PBEsol on HSE06 geometries gives Ga on Ti's site next to interstitial H in rutile TiO2 (P42/mnm) (charge -1, spin 1/2, about C1 symmetry, nucleus: H with 1 O at 0.98 Å, part of the defect, 5.62 Å from the atom with the most spin) a ¹H isotropic hyperfine coupling constant of 0.00 MHz, a ¹H anisotropic hyperfine constant b (A∥ = a + 2b) of 0.26 MHz and a Voronoi atomic spin population ρ of 0.000 electrons. HSE gives hydrogen at an interstitial site paired with hafnium-site tungsten (H_i–W_Hf) in monoclinic hafnium(IV) oxide (charge -1, spin 1, about C1 symmetry, nucleus: H with 1 W at 1.64 Å, part of the defect, 1.64 Å from the atom with the most spin) a ¹H isotropic hyperfine coupling constant of -45.0 MHz, a ¹H anisotropic hyperfine constant b (A∥ = a + 2b) of 11.1 MHz, a Voronoi atomic spin population ρ of 0.073 electrons, a site-projected net spin of s character (PAW sphere) of -0.022 electrons and an atomic p spin population ρp (PAW sphere) of 0.004 electrons.